the aqueous conversion of [Hg(C2H4NO2)2(H2O)2] (distorted octahedral, singlet, ligand bound by 2 amine N and 2 carboxyl O) to [Hg(C2H4NO2)2] (seesaw, singlet, ligand bound by 2 amine N and 2 carboxyl O) (balanced by liquid water; ligand, in any protonation state: glycinate) was studied in PBE0-D3(BJ)/SMD//B3LYP-D4 with no outer waters (remark: not checked against measurements), where its standard Gibbs energy change at 25 °C equals -19.3 kJ/mol.

the aqueous conversion of [La(C2H7O7P2)(H2O)7]²⁺ (capped square antiprismatic, singlet, ligand bound by 2 phosphoryl O, protonated at alcohol O and phosphoryl O ×3) to [La(C2H7O7P2)(H2O)6]²⁺ (dodecahedral, singlet, ligand bound by 2 phosphoryl O, protonated at alcohol O and phosphoryl O ×3) (balanced by liquid water; ligand, in any protonation state: 1-hydroxyethane-1,1-diphosphonate) was studied in PBE0-D3(BJ)/SMD//B3LYP-D4 with no outer waters (remark: not checked against measurements), where its standard Gibbs energy change at 25 °C equals 4.8 kJ/mol.

the aqueous conversion of [Zr(HPO4)(OH)(H2O)4]⁺ (pentagonal bipyramidal, singlet, ligand bound by 2 phosphoryl O, protonated at phosphoryl O) to [Zr(H2PO4)(OH)2(H2O)5]⁺ (square antiprismatic, singlet, ligand bound by 1 phosphoryl O, protonated at phosphoryl O ×2) (balanced by liquid water; ligand, in any protonation state: phosphate) was studied in ωB97M-V/SMD//B3LYP-D4 with 12 explicit outer waters and a learned potential's vibrations (remark: not checked against measurements; unsure by about 10 kJ/mol), where its standard Gibbs energy change at 25 °C equals 13.0 kJ/mol.

Within r²SCAN-D4/SMD//B3LYP-D4 with no outer waters, the aqueous conversion of [Cd(C2O4)(OH)(H2O)2]⁻ (distorted trigonal bipyramidal, singlet, ligand bound by 2 carboxyl O) to [Cd(C2O4)(OH)(H2O)3]⁻ (trigonal bipyramidal, singlet, ligand bound by 1 carboxyl O) (balanced by liquid water; ligand, in any protonation state: oxalate) (remark: not checked against measurements) is found to have a standard Gibbs energy change at 25 °C of 24.3 kJ/mol.

the aqueous conversion of [Cd(C2H8N2)2(H2O)2]²⁺ (distorted octahedral, singlet, ligand bound by 4 amine N) to [Cd(C2H8N2)2(H2O)]²⁺ (trigonal bipyramidal, singlet, ligand bound by 4 amine N) (balanced by liquid water; ligand, in any protonation state: ethylenediamine) was studied in PBE0-D3(BJ)/SMD//B3LYP-D4 with no outer waters (remark: not checked against measurements), where its standard Gibbs energy change at 25 °C equals -2.2 kJ/mol.

Within ωB97M-V/SMD//B3LYP-D4 with no outer waters, the aqueous conversion of [Ce(O2)(H2O)7]²⁺ (distorted tricapped trigonal prismatic, singlet, ligand bound by 2 O) to [Ce(O2)(H2O)6]²⁺ (dodecahedral, singlet, ligand bound by 2 O) (balanced by liquid water; ligand, in any protonation state: peroxide) (remark: not checked against measurements) is found to have a standard Gibbs energy change at 25 °C of -4.0 kJ/mol.

Within r²SCAN-D4/SMD//B3LYP-D4 with no outer waters, the aqueous conversion of [Cd(HSO4)(H2O)5]⁺ (octahedral, singlet, ligand bound by 1 sulfuryl O, protonated at sulfuryl O) to [Cd(HSO4)(H2O)6]⁺ (capped octahedral, singlet, ligand bound by 1 sulfuryl O, protonated at sulfuryl O) (balanced by liquid water; ligand, in any protonation state: sulfate) (remark: not checked against measurements) is found to have a standard Gibbs energy change at 25 °C of 5.2 kJ/mol.

Within r²SCAN-D4/SMD//B3LYP-D4 with no outer waters, the aqueous conversion of [Ba(C2O4)(OH)(H2O)6]⁻ (distorted dodecahedral, singlet, ligand bound by 1 carboxyl O) to [Ba(C2O4)(OH)(H2O)5]⁻ (capped trigonal prismatic, singlet, ligand bound by 1 carboxyl O) (balanced by liquid water; ligand, in any protonation state: oxalate) (remark: not checked against measurements) is found to have a standard Gibbs energy change at 25 °C of -2.0 kJ/mol.